Calculated properties

| crystal | system | functional | dTS(Al-N), breaking bond [Å] | imaginary frequency of the transition state (magnitude, rigid slab) [cm⁻¹] | ZPE difference between transition state and initial state [eV] |
|---|---|---|---|---|---|
| the reaction Al(N(CH3)2)(dmap)* → Al(dmap)* + N(CH3)2* on Al-terminated NiAl(100) | dmap: 1-dimethylamino-2-propoxide | rev-vdW-DF2 | 3.37 | 112 | -0.07 |